According to DFT-PBE, ordered Sn₀.₅Si₀.₂₅Ge₀.₂₅O₂ [Immm, no. 71] (remark: without LO-TO splitting) has a top zone-centre optical mode of 773 cm⁻¹.
According to DFT-PBEsol, ordered Ga₀.₅Al₀.₅N [P3m1, no. 156] ((0001) biaxial strain, ε = +1.5%) has an average electron effective mass of 0.23 mₑ.
According to PET-OMAD-S (machine-learned potential), Si2CGe [Pmm2] has a lowest zone-centre optic mode frequency (negative when imaginary) of 161.8 cm⁻¹.
At the DFT-PBEsol level, Ba₂ZrSnO₆ (barium zirconium tin oxide) [Fm3̄m, no. 225] (constrained to the Ba₂TiSnO₆ lattice) shows a ⟨dNN⟩ of 2.186 Å and an average Zr-site bond length (6 nearest neighbors) of 2.032 Å.
According to DFT-PBEsol, HfScTi₂Si₄ (hafnium scandium titanium silicide) [Pm, no. 6] has an average Sc-site bond length (7 nearest neighbors) of 2.740 Å.
According to PET-OMat-S (machine-learned potential), Pb3CGe2 [P3m1] (remark: without LO-TO splitting) has a top zone-centre optical mode of 415 cm⁻¹.
According to DFT-PBEsol, ordered Si₀.₅Ge₀.₅ [P2₁/m, no. 11] ((001) biaxial strain, ε = -2%) has a lowest zone-centre optic mode frequency (negative when imaginary) of 75.86 cm⁻¹.
According to PET-OMat-S (machine-learned potential), TiRuNiIr [P4mm] has a volume per atom of 13.8 Å3/atom.
According to HSE06@PBE, ordered Ga₀.₅Al₀.₅As₀.₅Sb₀.₅ [R3m, no. 160] has a calculated E_gap of 0.81 eV.
At the PBE+U level, Mn₂BO₃F [Pnma, no. 62] shows a magnetic moment per atom of 0.00 μ_B/atom.
At the DFT-r2SCAN level, ordered Ga₀.₂₅Al₀.₇₅N [Pm, no. 6] ((010) biaxial strain, ε = +2%) shows a volume per atom of 11.0 Å3/atom.
At the DFT-r2SCAN level, Pb2TiSnO6 [I4mm] shows a calculated Eg^dir of 3.078 eV.
At the DFT-PBEsol level, Ti3Mn [Pm-3m] shows a magnetic moment per atom of 0.44 μ_B/atom.
According to MACE-MPA-0 (machine-learned potential), HfZrO4 [P-4m2] (-1.2% biaxial strain in the (001) plane) has a volume per atom of 11.3 Å3/atom.
According to DFT-PBEsol, NiTeSe [P3m1] has a cell length a of 3.695 Å, a lattice parameter c of 4.905 Å, a theoretical density of 7.593 g/cm3, a ⟨dNN⟩ of 2.457 Å, a distance from selenium to the closest atom in its first coordination shell of 2.421 Å and a longest Se–X distance (X = first-shell neighbor) of 2.421 Å. In experiments on NiTeSe (kitkaite, P-3m1), the density is 7.22 g/cm³ (measured specific gravity).
At the DFT-PBEsol level, Li₃N (lithium nitride) [P6/mmm, no. 191] (-1% uniaxial deformation along [0001]) shows a lowest zone-centre optic mode frequency (negative when imaginary) of -90.59 cm⁻¹, a mean electronic dielectric constant ε∞ of 5.969 and a long-wavelength index of refraction (isotropic average) of 2.443. In the lab, unstrained Li3N (P6/mmm) shows a refractive index of 2.12 (at 589 nm).